First-principles data

HSE06 on r2SCAN geometries run on interstitial W atom in hydrogenated amorphous silicon containing 10 at.% hydrogen, net charge 0, mean of per-cell minimum-energy sites (remark: not checked against measurements; a learned potential made the glass) finished: formation energy with μ_W set to the energy of an isolated W atom = -7.36 eV